| crystal | symmetry | functional | volumetric mass density [g/cm³] | E_hull (compound itself excluded from the hull) [meV per atom] | E_coh per atom [eV/atom] |
|---|---|---|---|---|---|
| Na2ZrSe3 | C2/m, No. 12 | r2SCAN | 4.32 | -84 | 4.12 |
| InSbS3 | Pnma | r2SCAN+rVV10 | 4.67 | -11 | 3.49 |